Task: estimate the r²SCAN result for an excess carbon atom in a-Ir45Ta55 (one periodic cell, energetically preferred site, d(Ta) = 2.09, 2.11, 2.16, 2.20, 2.27, 2.34 Å) (remark: a learned potential made the glass).
Answer: vibrational frequency of C in the fixed host (lowest of three modes) 518 cm⁻¹, vibrational frequency of C in the fixed host (middle of three modes) 586 cm⁻¹ and vibrational frequency of C in the fixed host (highest of three modes) 749 cm⁻¹